Computed values

rutile-type IrO2 by DFT (r2SCAN) → density ρ 11.70 g cm⁻³, decomposition energy ΔEd (compound minus competing phases) -246 meV per atom, cohesion energy 5.22 eV per atom, N(EF) 0.47 per eV per atom [measured: density 11.7 g/cm³ (tetragonal, 298 K), cohesive energy 4.6736 eV per atom (tetragonal, 0 K)]
Ca4LaTe5 (I4/m) by DFT (r2SCAN) → density ρ 4.75 g cm⁻³, decomposition energy ΔEd (compound minus competing phases) 33 meV per atom, cohesion energy 4.24 eV per atom, N(EF) 0.31 per eV per atom
Zr2TaC3 (C2/m, #12) by DFT (r2SCAN) → density ρ 8.97 g cm⁻³, decomposition energy ΔEd (compound minus competing phases) -1 meV per atom, cohesion energy 7.97 eV per atom, N(EF) 0.22 per eV per atom
Nb2PtTe6 (C2/m, #12) by r2SCAN+rVV10 → density ρ 7.74 g cm⁻³, decomposition energy ΔEd (compound minus competing phases) 38 meV per atom, cohesion energy 4.32 eV per atom, N(EF) 0.21 per eV per atom
Zr3RuO (Cmcm, #63) by DFT (r2SCAN) → density ρ 7.73 g cm⁻³, decomposition energy ΔEd (compound minus competing phases) 50 meV per atom, cohesion energy 6.67 eV per atom, N(EF) 0.49 per eV per atom
MnP-type RuP by DFT (r2SCAN) → density ρ 8.13 g cm⁻³, decomposition energy ΔEd (compound minus competing phases) -25 meV per atom, cohesion energy 5.47 eV per atom, N(EF) 0.19 per eV per atom [measured: density 8.194 g/cm³ (x-ray)]
Sr2CrO3Cl (P4/nmm) by r2SCAN+U → density ρ 4.72 g cm⁻³, decomposition energy ΔEd (compound minus competing phases) -17 meV per atom
Cu2InAlS4 (I-4, #82) by DFT (r2SCAN) → density ρ 4.18 g cm⁻³, decomposition energy ΔEd (compound minus competing phases) 5 meV per atom, cohesion energy 4.00 eV per atom
Rh6Zn5Ga (Cmmm) by DFT (r2SCAN) → density ρ 10.54 g cm⁻³, decomposition energy ΔEd (compound minus competing phases) -2 meV per atom, cohesion energy 4.09 eV per atom, N(EF) 0.38 per eV per atom
Y2PdSb2 (P63mc, #186) by DFT (r2SCAN) → density ρ 6.86 g cm⁻³, decomposition energy ΔEd (compound minus competing phases) 47 meV per atom, cohesion energy 4.75 eV per atom, N(EF) 0.08 per eV per atom
Sc2ZnS (R-3m, #166) by DFT (r2SCAN) → density ρ 4.09 g cm⁻³, decomposition energy ΔEd (compound minus competing phases) 86 meV per atom, cohesion energy 4.30 eV per atom, N(EF) 0.52 per eV per atom
Ta3Nb2 (I4/mmm, #139) by DFT (r2SCAN) → density ρ 13.43 g cm⁻³, decomposition energy ΔEd (compound minus competing phases) 9 meV per atom, cohesion energy 7.34 eV per atom, N(EF) 1.33 per eV per atom
Pb2MnWO6 (Fm-3m) by r2SCAN+U → density ρ 9.36 g cm⁻³
Pd3Ge4 (R-3m) by DFT (r2SCAN) → density ρ 8.31 g cm⁻³, decomposition energy ΔEd (compound minus competing phases) 125 meV per atom, cohesion energy 4.21 eV per atom, N(EF) 0.36 per eV per atom
RbCuPdSe5 (P21/m, #11) by DFT (r2SCAN) → density ρ 5.21 g cm⁻³, decomposition energy ΔEd (compound minus competing phases) -15 meV per atom, cohesion energy 3.18 eV per atom
shandite Rh3Tl2S2 by DFT (r2SCAN) → density ρ 9.83 g cm⁻³, decomposition energy ΔEd (compound minus competing phases) -23 meV per atom, N(EF) 0.58 per eV per atom
Zr2BeAs (P21/m, #11) by DFT (r2SCAN) → density ρ 6.50 g cm⁻³, decomposition energy ΔEd (compound minus competing phases) -29 meV per atom, cohesion energy 5.40 eV per atom, N(EF) 0.46 per eV per atom
Er3Cu4Ge4 (Immm) by DFT (r2SCAN) → density ρ 9.28 g cm⁻³, decomposition energy ΔEd (compound minus competing phases) -33 meV per atom, N(EF) 0.19 per eV per atom
Mg2CdZn2Se5 (Imm2, #44) by r2SCAN+rVV10 → density ρ 4.57 g cm⁻³, decomposition energy ΔEd (compound minus competing phases) 23 meV per atom, cohesion energy 3.23 eV per atom
Sc4TiS8 (R-3m) by DFT (r2SCAN) → density ρ 3.01 g cm⁻³, decomposition energy ΔEd (compound minus competing phases) 127 meV per atom, cohesion energy 5.31 eV per atom, N(EF) 0.06 per eV per atom
AgCd2AlSe4 (I-42m, #121) by DFT (r2SCAN) → density ρ 5.25 g cm⁻³, decomposition energy ΔEd (compound minus competing phases) -1 meV per atom, cohesion energy 3.09 eV per atom
BiCuOSe (P4/nmm, #129) by DFT (r2SCAN) → density ρ 8.81 g cm⁻³, decomposition energy ΔEd (compound minus competing phases) -8 meV per atom, cohesion energy 3.61 eV per atom [measured: density 8.9 g/cm³ (298 K, theoretical density from cell)]
ZrPtSn (F-43m) by DFT (r2SCAN) → density ρ 10.36 g cm⁻³, decomposition energy ΔEd (compound minus competing phases) -266 meV per atom, cohesion energy 6.00 eV per atom
Sc4Rh7Ge6 (Im-3m, #229) by DFT (r2SCAN) → density ρ 8.28 g cm⁻³, decomposition energy ΔEd (compound minus competing phases) -63 meV per atom, cohesion energy 5.53 eV per atom, N(EF) 0.44 per eV per atom [measured: density 8.269 g/cm³ (U4Re7Si6 type, 293 K)]
Sr2EuCu3O7 (Pmmm, #47) by DFT (r2SCAN) → density ρ 6.39 g cm⁻³, decomposition energy ΔEd (compound minus competing phases) 8 meV per atom, cohesion energy 4.82 eV per atom, N(EF) 0.20 per eV per atom
La6Ni6P17 (I-43m) by DFT (r2SCAN) → density ρ 5.37 g cm⁻³, decomposition energy ΔEd (compound minus competing phases) -29 meV per atom, cohesion energy 4.80 eV per atom, N(EF) 0.21 per eV per atom
orthorhombic LaGaO3 by r2SCAN+rVV10 → density ρ 7.28 g cm⁻³, decomposition energy ΔEd (compound minus competing phases) -45 meV per atom, cohesion energy 6.21 eV per atom [measured: density 7.208 g/cm³ (perovskite, from unit-cell volume)]
AgHgSbSe2 (P21/m) by r2SCAN+rVV10 → density ρ 6.87 g cm⁻³, decomposition energy ΔEd (compound minus competing phases) 128 meV per atom, cohesion energy 2.49 eV per atom
Mg3Rh4Cd (R-3m) by DFT (r2SCAN) → density ρ 8.17 g cm⁻³, decomposition energy ΔEd (compound minus competing phases) 17 meV per atom, cohesion energy 3.87 eV per atom, N(EF) 0.49 per eV per atom
Sc4NS3 (Cmmm) by DFT (r2SCAN) → density ρ 3.73 g cm⁻³, decomposition energy ΔEd (compound minus competing phases) 71 meV per atom, cohesion energy 5.79 eV per atom, N(EF) 0.37 per eV per atom
MnTi2F9 (P-3m1) by r2SCAN+U → density ρ 2.87 g cm⁻³, decomposition energy ΔEd (compound minus competing phases) 30 meV per atom, N(EF) 0.16 per eV per atom
Zr6ON (R32, #155) by DFT (r2SCAN) → density ρ 6.61 g cm⁻³, decomposition energy ΔEd (compound minus competing phases) 6 meV per atom, cohesion energy 6.50 eV per atom, N(EF) 0.72 per eV per atom